[DFT (PBEsol)] Ca2Pt4Zn3Ga in P-4m2: DOS near E_F (about ±0.4 eV) = 0.335 states/eV per atom
[HSE06 hybrid DFT] Pd8AgZn2 in C2/m: DOS near E_F (about ±0.4 eV) = 0.445 states/eV per atom
[r2SCAN meta-GGA] Y3Ga2Ge2 in C2/m: calculated E_g = 0.00 eV
[SevenNet-l3i5 (machine-learned potential)] Fe2Pt2PdNi in Cm: lowest zone-centre optic mode frequency (negative when imaginary) = 59.14 cm⁻¹